{"compound": "rhombohedral PdNiSi4 (11-20)", "space_group": "R-3m, #166", "system": "3.9 Å thick", "method": "DFT (r2SCAN)", "density of states within about 0.2 eV of the Fermi level [states/eV per atom]": 0.321}